DFT results

PBEsol predicts that Mg diffusion in bulk fcc Rh (remark: the same calculation in r2SCAN missed its lab check) has an energy penalty for substitutional occupancy by Mg relative to its most stable state there of 0.00 eV and an E(Mg_Rh + V_Rh pair) − E(most stable Mg state there) of 1.97 eV.